one C atom on free-standing graphene with a divacancy whose 4 rim atoms are replaced by N and O in turn by r2SCAN+rVV10 (remark: only between two bound sites, not for getting free; assumes that the spin changes freely; leaving the opening costs more; changing places with one of the sheet's atoms may be far easier) → ZPVE correction to the penetration barrier from the adsorption site 0.01 eV
one Cl atom on freestanding h-BN monolayer with a V_B defect having its 3 rim sites occupied by substitutional O by r2SCAN+rVV10 (remark: bonds of the sheet break open; the atom probably desorbs more easily than it passes) → ZPVE correction to the penetration barrier from the adsorption site 0.04 eV